Computed values

At the RPBE//rev-vdW-DF2 level, PCH3 adsorbed on Al-terminated theta-CuAl2(001) (remark: the same calculation in rev-vdW-DF2 missed its lab check) shows an energy of formation from CH4(g), PH3(g) and H2(g) of -0.38 eV. At the a collision-limit estimate on CCSD(T)//PBE0-D3(BJ) with Lindemann falloff level, the gas-phase reaction HfCpCl3 → HfCl3 + Cp (remark: not checked against measurements) shows a decadic logarithm of the maximum rate coefficient in s⁻¹ at 300 °C in 100 Pa of N2 of -19.1. According to ωB97X-D3(BJ), gaseous Mn2(CO)10 (name: dimanganese decacarbonyl) has a net charge on each Mn atom from Hirshfeld population analysis of -0.07 e, a lowest Hirshfeld charge on any carbonyl ligand of 0.00 e and a most positive carbonyl ligand charge (Hirshfeld) of 0.02 e. At the PBEsol + Boltzmann transport with a constant mean free path level, LuRhSn (P-62m) (r2SCAN structure) (remark: the same calculation in r2SCAN missed its lab check) shows a Hall carrier density at 295 K from the absolute value of the average Hall coefficient of 1.98 ×10²² cm⁻³ and a Hall mobility at 295 K normalized to a 1 nm mean free path of 1.79 cm² V⁻¹ s⁻¹. According to transition-state theory on r²SCAN+rVV10, the reaction RuCp2 → Ru(C5H5)* + C5H5* (RuCp2 = bis(cyclopentadienyl)ruthenium) on bare W(110) slab (1.13 nm² cell, gas at 10 Pa) (remark: this method missed its lab check on sticking probabilities; a higher saddle may lie on the way; crowded by its periodic images) has a log10 of the backward rate constant (s⁻¹) at 250 °C of -0.8 and a log10 of the reactive sticking probability at 250 °C of 0.0. At the rev-vdW-DF2//r²SCAN+rVV10 level, the reaction O-H* + RuO4 → O-RuO3(OH)* on amorphous WO3 with an OH density of 4.1 nm⁻², as a model of native W oxide (1.46 nm² cell) (remark: not checked against measurements; one patch of a glass that a learned potential made; the product isn't quite the equation's) shows a ΔE_rxn (separated reactants → adsorbed products) of 0.39 eV. At the LC-ωPBE-D3(BJ)/SMD//B3LYP-D4 with no outer waters level, the aqueous conversion of [NiCl3(H2O)3]⁻ (octahedral, triplet) to [NiCl3(H2O)]⁻ (tetrahedral, triplet) (balanced by liquid water) (remark: not checked against measurements) shows a ΔG° at 25 °C of -1.7 kJ mol⁻¹. According to r2SCAN, N on O's site in amorphous In-Ga-Zn oxide (In:Ga:Zn = 1:1:2) (charge -1, as a nitride ion, with N bonded to Zn at 1.90 Å, In at 2.09 Å, In at 2.12 Å, In at 2.18 Å) (remark: a learned potential made the glass) has a highest harmonic wavenumber of the defect with the host atoms frozen of 656 cm^-1 and a q_Bader of that N of -1.51 e. At the r2SCAN level, a B atom occupying a Ga lattice site in CuAu-ordered Ga0.5Al0.5As (an ordered alloy) shows a Bader charge on B for defect charge state q = 0 of 0.27 e. According to r²SCAN on r²SCAN+rVV10 geometries, reacted GeCl4 (split into Cl3Ge (on Ir) and Cl (on Ir)) on Ir(111) (clean surface) (coverage 0.98 per nm²) (remark: other products may be lower) has a work function Φ of the adsorbate/substrate system of 5.33 eV. At the PBE0-D3(BJ)/SMD//B3LYP-D4 with no outer waters level, the aqueous conversion of [GeCl2(OH)2(H2O)] (trigonal bipyramidal, singlet) to [GeCl2(OH)2] (tetrahedral, singlet) (balanced by liquid water) (remark: not checked against measurements) shows a ΔG° at 25 °C of -21.6 kJ mol⁻¹. According to transition-state theory on HSE06-D3(BJ)//r²SCAN+rVV10, isopropoxodimethylaluminium adsorbed on a full inhibitor layer of bis(dimethylamino)dimethylsilane (bound by SiMe2(NMe2)2 + H* → SiC4H12N* + C2H7N; 2.1 per nm²), less one molecule per cell, on a-SiO2 with an OH site density of 4.1 sites/nm² (1.45 nm² cell, gas at 10 Pa) (remark: not checked against measurements; one patch of a glass that a learned potential made; the reference layer relaxed to a lower form; the slab has a lower form; with estimated vibrations) has a common logarithm of the fraction of sites occupied by the intact molecule at equilibrium at 250 °C, disregarding reactions of -0.3.